Simulation summary

With HSE06, we obtain for Ir at the Ge position in rutile germanium dioxide (space group P42/mnm) (charge +1, spin 1, about D2h symmetry, nucleus: O with 3 Ge at 1.88 to 1.92 Å, 3.46 Å from the atom with the most spin, mean of 4 alike) a ¹⁷O isotropic hyperfine coupling constant of -1.85 MHz, a uniaxial hyperfine constant b of the oxygen-17 nucleus (A∥ = a + 2b) of -0.48 MHz, a ¹⁷O quadrupole coupling constant of 8.07 MHz, an EFG asymmetry (Vxx − Vyy)/Vzz of 0.07, a local spin population from Voronoi analysis of 0.004 electrons and a PAW-sphere p spin population of the atom of 0.004 electrons.

Calculations on the band of the O-H stretch of hydrogen-bonded OH bonded to Si (the higher in wavenumber of 2 such; one mode per cell) at the reacting site after the step Ge-O-H* + Hf(NMe2)4 → Ge-O-Hf(NMe2)3* + HNMe2 (earlier: GeCl4 binds at O-H and loses Cl as HCl, then H2O replaces the grafted group's Cl with OH, releasing HCl (three times)) on α-cristobalite SiO2(101) surface with 4.9 single silanol groups per nm² (1.6 nm² cell) with rev-vdW-DF2 (remark: such values missed their lab check in r2SCAN+rVV10; the product may have lower forms) yield a harmonic frequency of 3332 cm^-1.

Calculations on a Zn atom (with a share of the trapped electrons; neighbours O at 1.94, 1.95 and 2.03 Å; nearest metal In at 2.50 Å; 3.86 Å from the defect) at an O vacancy holding one H (charge -1; as H on metal; the missing O was bonded to 3 In and 1 Zn; nearest metals Zn at 1.7 Å, In at 1.9 Å, In at 2.7 Å, Zn at 3.1 Å and In at 3.2 Å) in amorphous In-Ga-Zn oxide (In:Ga:Zn = 5:1:6) with r2SCAN (remark: a learned potential made the glass; metals trap two of the electrons, and in HSE06 such forms are almost never as stable as charge +1) yield an excess s-electron population in the atomic sphere over that of the same atom in the absence of the defect of 0.07.

With r2SCAN, we obtain for an O atom (bonded to 4 Zn; 2.92 Å from the defect) at an O vacancy with one H 2.3 Å away (charge -1; as H on metal; the missing O was bonded to 2 Ga and 1 Zn; the metals nearest to the vacant site are Ga at 1.6 Å, Ga at 1.8 Å, Zn at 2.5 Å, Zn at 2.9 Å and Zn at 3.3 Å) in amorphous GaZnO_x (Ga/Zn = 1/5) (remark: such values missed their lab check; a learned potential made the glass; metals trap two of the electrons, and in HSE06 such forms are almost never as stable as charge +1) a C_Q(¹⁷O) of 2.59 MHz and an electric-field-gradient (EFG) asymmetry η of 0.89.